First-principles data

Q: What does rev-vdW-DF2 give for the reaction TiI3* → TiI2* + I* on Si/Ti-terminated C54-TiSi2(131) (axes a < b < c) (remark: this method missed its lab check)?
A: The barrier height from the adsorbed reactant to the transition state is 0.16 eV.

Q: What does transition-state theory on r2SCAN+rVV10 (no better than guessing on published processes) give for the initial uptake of (1-ethyl-1,4-cyclohexadiene)(ethylbenzene)ruthenium after the inhibitor acetylacetone (enol) (100 Pa; a full layer wherever it stays) on clean TiN(100) vs. amorphous Si3N4 (4.3 NH2/nm², 4.3 NH/nm²) (precursor at 10 Pa) (remark: this method missed its lab check on sticking probabilities; first steps on ideal surfaces, not a film's selectivity; one patch of a glass that a learned potential made; the slab has a lower form; this approach missed its lab check on selectivity; uptake on Si3N4 is rough; uptake on TiN(100) may be too low)?
A: The lg of the uptake rate on TiN(100) relative to that on Si3N4, at 250 °C is -34.3 and the lg of the uptake rate on TiN(100) relative to that on Si3N4, at 350 °C is -29.2.